Computed values

Cu2O(100) with 5.6 bridging OH per nm² (a model of copper's native oxide) versus amorphous SiO2 with 4.1 OH per nm², initial uptake of trichloro(cyclopentadienyl)hafnium with no inhibitor, precursor at 10 Pa / transition-state theory on r2SCAN+rVV10 (no better than guessing on published processes) (remark: this method missed its lab check on sticking probabilities; first steps on ideal surfaces, not a film's selectivity; one patch of a glass that a learned potential made; the slab has a lower form; this approach missed its lab check on selectivity; uptake on SiO2 may be too low) / lg of the uptake rate on surface-oxidised Cu relative to that on SiO₂, at 150 °C 1.2 / lg of the uptake rate on surface-oxidised Cu relative to that on SiO₂, at 250 °C 2.2 / lg of the uptake rate on surface-oxidised Cu relative to that on SiO₂, at 350 °C 2.6